Calculated properties

[DFT-r2SCAN] Sc2(SeO3)2(SeO4) (space group P21/c): rms displacement along one axis at 298 K (Sc) = 0.086 Å, rms displacement along one axis at 298 K (Se) = 0.089 Å, rms displacement along one axis at 298 K (O) = 0.125 Å
[HSE06+SOC] triclinic BiGeF₅ (space group No. 1), electrons: Seebeck coefficient at 300 K (doping 1e+18 per cm³) = -612 μV/K, Seebeck coefficient at 300 K (doping 1e+19 per cm³) = -414 μV/K, Seebeck coefficient at 300 K (doping 1e+20 per cm³) = -226 μV/K, Seebeck coefficient at 300 K (doping 1e+21 per cm³) = -71 μV/K